Compound; Symmetry; Functional; Result
Cs6ZnBr8; R-3; r²SCAN+rVV10; "nearest neighbours (Zn–Br) 2.68 Å; nearest neighbours (Cs–Br) 3.52 Å"
Ti2RhPd5; Pbam; r2SCAN; "mean Bader charge (Ti) 1.58 e; mean Bader charge (Rh) -0.58 e; mean Bader charge (Pd) -0.52 e"